First-principles data

Within TASK on r2SCAN geometries, O-substituted SiGe (F-43m, 1.56% O occupancy on the Ge site, 3.7×10²⁰ cm⁻³) (ordered alloy, periodic array of neutral dopants, at the undoped r2SCAN lattice, site symmetry mm2, no spin-orbit coupling) (remark: not checked against measurements; other states lie between the host-like edges) is found to have a computed bandgap shift upon doping, measured between the host-like band edges of 0.017 eV.

A Zn atom (bonded to 4 O; 2.74 Å from the defect) at an O vacancy holding two H (charge +2; as one H on metal and a hydroxyl; the missing O was bonded to 2 In and 2 Zn; nearest metals In at 2.1 Å, Zn at 2.1 Å, Zn at 2.4 Å, In at 2.8 Å and Zn at 3.0 Å) in In-Zn-O in the amorphous phase (In:Zn at. ratio 1:2) was studied in DFT (r2SCAN) (remark: not checked against measurements; a learned potential made the glass; without the cell's charged background, about 0.2 eV higher per unit of positive charge; with the core hole its sign may differ), where its initial-state ΔBE(Zn 1s) vs. the Zn mean in the defect-free film equals 0.39 eV and its initial-state Zn 1s core-level shift (CLS) from the same atom's binding energy in the pristine structure equals 0.39 eV.

the SiH3N(CH3)2/WSi2(112) adsorption system (tetragonal phase, Si-terminated, 14.5 Si/nm² preadsorbed) (slab area 1.24 × 10⁻¹⁴ cm² per cell) was studied in rev-vdW-DF2 (remark: the search may have missed a lower arrangement of the layer), where its shortest adsorbate-to-substrate N–Si bond distance equals 2.02 angstrom, its intramolecular C–N bond length of the adsorbed species equals 1.50 angstrom, its intramolecular N–Si bond length of the adsorbed species equals 1.83 angstrom and its maximum Si-H bond length within the adsorbate equals 1.50 angstrom.

An atomic B adsorbate on the (111)-oriented surface of Cu (space group Fm-3m, cubic) (stepped (557) without reconstruction, close-packed A step with fourfold microfacet, 12.4 Å terrace width, 7.6 Å of step per B) was studied in RPBE on rescaled PBEsol geometries (remark: the same calculation in r2SCAN+rVV10 missed its lab check), where its step binding energy (most stable step site vs. most stable terrace site, positive if the step is favored) equals 1.03 eV, its step energy change Δβ per unit length (B moved from terrace to step) equals -132 meV/Å, its log10 of the step-to-terrace site occupancy ratio (most stable site of each, dilute Boltzmann estimate at 25 °C) equals 17.4, its log10 of the step-to-terrace site occupancy ratio (most stable site of each, dilute Boltzmann estimate at 200 °C) equals 11.0 and its log10 of the step-to-terrace site occupancy ratio (most stable site of each, dilute Boltzmann estimate at 400 °C) equals 7.7.

Within ωB97X-D3(BJ), the gas-phase abstraction pathway from B(CH3)3 + Br to B(CH2)(CH3)2 + HBr is found to have a reacting C-H bond length in reactant 1 of 1.11 angstrom, a first-reactant Mayer bond order for the C–H bond that undergoes reaction of 0.91 and a q_Hirshfeld(C) at the reaction site in the first reactant of -0.22 e.

O vacancy near the amorphous La2O3/amorphous SiO2 interface (a-SiO2 side of interface 1, d = 1.6 Å) was studied in HISS (remark: one site in one model; a metastable level in HSE06; a nearby site is lower; a lower state of another sort isn't counted; the same calculation in HSE06 missed its lab check), where its thermodynamic charge-state transition energy (+1/0) measured from the valence band top of amorphous La2O3 equals 1.17 eV.

Within r2SCAN-D4/SMD//B3LYP-D4, the cleavage of the Hf-O bond in Hf(OSiH3)2(OH)-OSiH3 (a model cluster for Hf silicate) by aqueous HCl (3 extra explicit H2O, [preassociated etchant] = 1 M, via initial coordination of the entering group to the metal) (remark: this method missed its lab check; the change with temperature is unreliable; the metal has fewer neighbors than in many solids, so may react far more easily than its film; the metal may hold too few waters; ωB97M-V's barriers on metals are below measured ones; forms with a further bridge, which can be much lower, were left out) is found to have a log₁₀(k_TST/s⁻¹) per bond (80 °C, [preassociated etchant] = 1 M) of 2.1.

A Zn atom (bonded to 4 O; 3.50 Å from the defect) at an O vacancy (charge +2; the missing O was bonded to 1 In and 2 Zn; nearest metals In at 2.2 Å, Zn at 2.7 Å, Zn at 2.8 Å, Zn at 2.8 Å and Zn at 3.0 Å) in amorphous multicomponent oxide with In, Ga and Zn cations in a mole ratio of 5:1:6 was studied in DFT (r2SCAN) (remark: such values missed their lab check; a learned potential made the glass; includes a lasting rearrangement of the glass), where its ⁶⁷Zn quadrupolar coupling constant C_Q equals 33.8 MHz and its quadrupole asymmetry parameter η equals 0.28.